Calculated properties

Pb2BiTaO6 in R-3, No. 148, [11-20] axis strained uniaxially by +2% by MACE-MPA-0 (machine-learned potential) → average volume per atom 15.7 Å^3/atom
hexagonal niobium diboride, [0001] axis strained uniaxially by +2% by r2SCAN → average volume per atom 9.3 Å^3/atom